Simulation summary

the gas-phase dissociative ionization e⁻ + InMe2(CF3) → InMe2⁺ + CF3 + 2 e⁻ was studied in PBE0-D3(BJ)//ωB97X-D3(BJ) (remark: not checked against measurements), where its thermochemical threshold energy at 0 K equals 8.44 eV. The Si primary knock-on atom (PKA) in silicon (Fd-3m) (single 24.8 eV recoil along [0.29 0 -1] in a 144-atom cell at 0 K, 4-fold Si coordination, launched 44° from the vector to a bonded neighbour, initial line of flight passing 1.4 Å from the Si atom 4.3 Å ahead) was studied in r²SCAN molecular dynamics, where its potential energy over the perfect crystal's (at 3.47 fs) equals 1.34 eV, its potential energy over the perfect crystal's (at 5.26 fs) equals 2.84 eV, its potential energy over the perfect crystal's (at 8.07 fs) equals 5.27 eV, its potential energy over the perfect crystal's (at 11.07 fs) equals 6.48 eV, its potential energy over the perfect crystal's (at 16.33 fs) equals 6.35 eV and its potential energy over the perfect crystal's (at 25.16 fs) equals 10.27 eV.